Simulation summary

* elementary step CHC(CH)O* + O* → CHC(C)O* + OH* on Ru(101̄5): harmonic transition-state theory on rev-vdW-DF2 (remark: this method missed its lab check on barriers) log10 k_fwd (s⁻¹ per site, unit coverages) at 200 °C -2.6, log10 k_fwd (s⁻¹ per site, unit coverages) at 300 °C 0.1, log10 k_fwd (s⁻¹ per site, unit coverages) at 400 °C 2.0, 300 °C reverse rate constant per site at unit coverages, log10(k/s⁻¹) 0.6
* step MoH* + H* ⟶ H₂* + Mo* on the Mo(110) slab: harmonic transition-state theory on RPBE//rev-vdW-DF2 (remark: only an estimate, as no saddle converged) log10 k_fwd (s⁻¹ per site, unit coverages) at 200 °C 3.7, log10 k_fwd (s⁻¹ per site, unit coverages) at 300 °C 5.6, log10 k_fwd (s⁻¹ per site, unit coverages) at 400 °C 6.9, 300 °C reverse rate constant per site at unit coverages, log10(k/s⁻¹) 11.9
* surface reaction CF(a) → C(a) + F(a) on the Rh(111) facet: harmonic transition-state theory on rev-vdW-DF2 (remark: this method missed its lab check on barriers) log10 of the rate constant of the forward reaction in s⁻¹ at 200 °C -2.4, log10 of the rate constant of the forward reaction in s⁻¹ at 300 °C 0.3, log10 of the rate constant of the forward reaction in s⁻¹ at 400 °C 2.2, 300 °C reverse rate constant per site at unit coverages, log10(k/s⁻¹) 3.5
* the reaction CO* → C* + O* on Ir(211) precovered with 3.7 O per nm², 1.09 nm² cell: harmonic transition-state theory on RPBE//rev-vdW-DF2 log10 of the rate constant of the forward reaction in s⁻¹ at 200 °C -20.0, log10 of the rate constant of the forward reaction in s⁻¹ at 300 °C -14.5, log10 of the rate constant of the forward reaction in s⁻¹ at 400 °C -10.6, 300 °C reverse rate constant per site at unit coverages, log10(k/s⁻¹) 5.5, log10 γ (reaction probability per gas-phase collision with the surface, no blocking by the layer, 300 °C) -17.0